{"formula": "pyrite-type PdN2", "sg": "Pa-3, #205", "case": "hole carriers", "xc": "HSE06 + SOC", "S at carrier concentration 1e+18 cm⁻³ and T = 300 K [μV/K]": 69, "S at carrier concentration 1e+19 cm⁻³ and T = 300 K [μV/K]": 304, "S at carrier concentration 1e+20 cm⁻³ and T = 300 K [μV/K]": 187, "S at carrier concentration 1e+21 cm⁻³ and T = 300 K [μV/K]": 67}
{"formula": "tetragonal Sr2Bi", "sg": "I4/mmm, #139", "xc": "r²SCAN+rVV10", "a-axis thermal pressure coefficient at 300 K [MPa/K]": 1.5, "thermal pressure coefficient along the b axis at 300 K [MPa/K]": 1.5, "temperature derivative of thermal pressure in the c direction at 300 K [MPa/K]": 1.6}
{"formula": "MgZrTeO6", "sg": "P-31c", "case": "at 600 K", "xc": "r2SCAN", "κph [W/(m·K)]": 2.3, "isotopically pure lattice thermal conductivity [W/(m·K)]": 2.3, "κL at 100 nm grain size [W/(m·K)]": 2.0, "thermal diffusivity of the lattice [mm²/s]": 0.72, "volumetric heat capacity at constant volume [MJ/(m³ K)]": 3.17, "anharmonic linewidth/frequency (heat-capacity-weighted, %)": 5.5}
{"formula": "Mg3Ta6O11", "sg": "P-3m1", "case": "at 300 K", "xc": "r2SCAN", "median heat-carrier MFP [nm]": 140, "median group velocity vg of the heat carriers [km s⁻¹]": 3.1, "τ_median of heat-conducting phonons [ps]": 48}